Compound & Space group & Case & Method & Result \\
\hline
ordered Sn$_{0.25}$Ge$_{0.75}$Se$_{0.75}$Te$_{0.25}$ & Pm & +2.4% biaxial strain in the (001) plane & r2SCAN+rVV10 & length of lattice vector a 4.839 Å; lattice parameter b 4.044 Å; c 10.96 Å; density 5.431 g/cm3; nearest-neighbor distance averaged over all atoms 2.620 Å; distance from tin to the closest atom in its first coordination shell 2.761 Å \\
Sc$_{6}$AlN$_{7}$ & I4/mmm & - & DFT (r2SCAN) & length of lattice vector a 3.162 Å; c 31.04 Å; density 4.224 g/cm3; nearest-neighbor distance averaged over all atoms 2.167 Å; distance from scandium to the closest atom in its first coordination shell 2.098 Å; largest Sc–ligand distance in the first coordination shell 2.309 Å \\
VMo$_{4}$Sn & Cmmm & at 1.5 GPa & DFT (r2SCAN) & length of lattice vector a 4.419 Å; lattice parameter b 13.20 Å; c 3.270 Å; density 9.638 g/cm3; nearest-neighbor distance averaged over all atoms 2.713 Å; distance from molybdenum to the closest atom in its first coordination shell 2.693 Å \\
TaPd & P4/nmm & +3% biaxial strain in the (001) plane & DFT (r2SCAN) & length of lattice vector a 3.390 Å; c 5.887 Å; density 14.11 g/cm3; nearest-neighbor distance averaged over all atoms 2.738 Å; distance from palladium to the closest atom in its first coordination shell 2.738 Å; largest Pd–ligand distance in the first coordination shell 3.390 Å \\